We ran r²SCAN+rVV10 on Cs2Na2Mg4Sb3As (I4mm) (remark: doubtful: it includes the strain energy of another functional's geometry) and found that its E_form is -0.67 eV/atom.
We ran GAM on BaHfN2 (P4/nmm) and found that its E_form is -0.83 eV/atom.
We ran revTPSS on AlIn3Si2S2 (C2) (remark: doubtful: it includes the strain energy of another functional's geometry) and found that its E_form is -0.16 eV/atom.
We ran PET-OMat-S (machine-learned potential) on Nb3Ta4Mo (P4/mmm) and found that its E_form is -0.04 eV/atom.
We ran BEEF-vdW on MgSc2SiO6 (R-3) and found that its E_form is -3.09 eV/atom.
We ran PBEsol on Y10CuAu (I4/mmm) and found that its E_form is -0.15 eV/atom.
We ran rVV10 on TaNbMo8 (Cmmm) (remark: doubtful: it includes the strain energy of another functional's geometry) and found that its E_form is -0.07 eV/atom.
We ran r2SCAN on Cs4GaBr5 (I4) and found that its E_form is -1.80 eV/atom.
We ran WC on Ba2ZnO2BrCl (Cm) (remark: doubtful: it includes the strain energy of another functional's geometry) and found that its E_form is -2.26 eV/atom.
We ran PBEsol on LiAgIn2Se2S2 (C2) and found that its E_form is -0.65 eV/atom.
We ran LDA on Cu2In2STeSe2 (C2) and found that its E_form is -0.40 eV/atom.
We ran rev-vdW-DF2 on Ir2ZnAl (P4/mmm) and found that its E_form is -0.59 eV/atom.
When Al2B2PAs3 (Cm) is calculated with r2SCAN, the E_form is -0.18 eV/atom.
We ran r2SCAN on Ag6P2O6SeS (R3) and found that its E_form is -0.40 eV/atom.
We ran optB88-vdW on Na3LiBe2S4 (Cm) (remark: doubtful: it includes the strain energy of another functional's geometry) and found that its E_form is -1.30 eV/atom.
We ran r²SCAN-L on lithium thiophosphate (P-43m) and found that its E_form is -1.00 eV/atom.
When Ba3La4O9 (R3) is calculated with LDA (remark: doubtful: it includes the strain energy of another functional's geometry), the E_form is -3.30 eV/atom.
When CaHfP (P4/nmm) is calculated with HSE06 (remark: doubtful: it includes the strain energy of another functional's geometry), the E_form is -0.91 eV/atom.
We ran r²SCAN-L on SrPd2P2 (P4/mmm) and found that its E_form is -0.81 eV/atom.
We ran r²SCAN+D3(BJ) on InGa3AlAs5 (R3m) and found that its E_form is -0.44 eV/atom.
When Pt3Ge2 (P-3m1) is calculated with PBEsol, the E_form is -0.33 eV/atom.
We ran rev-vdW-DF2 on HfZrCTe (P63mc) (remark: doubtful: it includes the strain energy of another functional's geometry) and found that its E_form is -0.96 eV/atom.
When KAlSeTe (I212121) is calculated with PET-MAD-S 1.6 (machine-learned potential), the E_form is -1.12 eV/atom.
We ran vdW-DF3-opt1 on Sc3HfZn4 (P4/mmm) and found that its E_form is -0.36 eV/atom.